DFT results

[r2SCAN + SOC] NbCoSi [Pnma], relaxed using the r2SCAN functional, b the shortest axis and c the longest: a-axis ρ₀λ figure of merit in the constant-mean-free-path approximation = 65.7 ×10⁻¹⁶ Ω m², b-axis ρ₀λ figure of merit in the constant-mean-free-path approximation = 35.9 ×10⁻¹⁶ Ω m², ρλ along the c axis at constant λ = 46.8 ×10⁻¹⁶ Ω m², ρλ product (constant mean free path, from the direction-averaged conductivity) = 46.6 ×10⁻¹⁶ Ω m²